Simulation summary

V_In (q = 0) in Sc3Pt4In (space group R-3m, #166) (32-atom cell) was studied in DFT-PBEsol, where its electronic density of states near the Fermi level (within about 0.4 eV) equals 0.522 states/eV per atom.

Within DFT-HSE06, P_Bi in Cs2AuBi (space group Cmcm, #63) (1 in 8) (remark: doubtful: it includes the strain energy of another functional's geometry) is found to have an energy of substitution of 0.13 eV.

The (0 0 1) surface of ScTiP (space group P4/nmm, #129) (14.1 Å film) was studied in HSEsol, where its calculated bandgap energy equals 0.00 eV.

The (0 1 0) surface of ordered Mg0.5Zn0.5Te (space group Pna2_1, #33) (8.9 Å film) was studied in HISS (remark: doubtful: it includes the strain energy of another functional's geometry), where its surface formation energy equals 0.30 J/m2.

Within r2SCAN+rVV10+SOC, Rh5CuAl6 (space group Immm, #71) (remark: doubtful: it includes the strain energy of another functional's geometry) is found to have a ΔHf of -0.98 eV atom⁻¹.

Within OFR2, Al substituting for As in Ti2CAs (space group P63/mmc) (25% Al) is found to have an electronic density of states near the Fermi level (within about 0.4 eV) of 0.517 states/eV per atom.

The (1 1 0) surface of CoNiZn2 (space group Fm-3m, #225) (6.0 Å film) was studied in DFT-r2SCAN (remark: doubtful: it includes the strain energy of another functional's geometry), where its surface formation energy equals 1.57 J/m2.

A sheet of SbSeCl (space group P2_1/m, #11) (3 layers) was studied in rVV10, where its energy of cleavage equals 0.32 J/m2.

Zn3Ta2O8 (space group C2/c, #15) was studied in MACE-MPA-0 (machine-learned potential), where its ΔHf equals -2.36 eV atom⁻¹.

Sb_Bi in Ca2BiO4 (space group I4_1/amd, #141) (1 in 4) was studied in DFT-PBEsol, where its energy of substitution equals -1.82 eV.

Within DFT-r2SCAN, the (1 1 0) surface of Mg2FeGa3 (space group Cmcm, #63) (9.0 Å film) is found to have a work function of 3.86 eV.

Within BLYP, the (1 0 1) surface of Sc8InS4 (space group I4/m, #87) (3.4 Å film) (remark: doubtful: it includes the strain energy of another functional's geometry) is found to have a surface formation energy of 0.91 J/m2.